Formula	Case	Theory	Remark	Nuclear quadrupole coupling constant C_Q of ¹⁷O [MHz]
low-density amorphous structure of InGaZnO4 at 4.75 grams per cubic centimetre	O atom (bonded to 2 In and 1 Ga; to 3 In and 1 Ga without the defect; 3.15 Å from the defect) at an O vacancy holding two H (charge 0; as two H on metals; the missing O was bonded to 2 In, 1 Ga and 1 Zn; nearest metals Zn at 2.0 Å, Ga at 2.4 Å, In at 2.5 Å, In at 2.5 Å and Ga at 3.3 Å)	HSE06 on r²SCAN geometries	such values missed their lab check; a learned potential made the glass	1.92